crystal, space group, method, result, experimental value
L10 ZnNi, -, r2SCAN, mass per unit volume 8.90 g/cm³; ΔE vs. competing phases -51 meV per atom; cohesive energy per atom 3.29 eV atom⁻¹; N(EF) 0.27 per eV per atom, -
CdTe, P6422, r²SCAN+rVV10, mass per unit volume 6.47 g/cm³; ΔE vs. competing phases 72 meV per atom; cohesive energy per atom 2.36 eV atom⁻¹, "CdTe (zincblende, F-43m): density = 5.854 g/cm³, cohesive energy = 2.08 eV per atom"